Calculated properties

Formula & Space group & Functional & Result \\
\hline
PbTi$_2$SnO$_6$ & P4/mmm & DFT (PBEsol) & hole effective mass (harmonic mean over directions) 0.386 m_e; G$_H$ 95.64 GPa; Young's modulus (Voigt–Reuss–Hill average) 245.9 GPa; elastic constant C$_{11}$ 318.7 GPa; elastic constant C$_{12}$ 127.3 GPa \\
Mo$_3$Co & P4/mmm & EAM (force field) & lowest optical phonon frequency at Γ (imaginary shown as negative) 136.6 cm-1 \\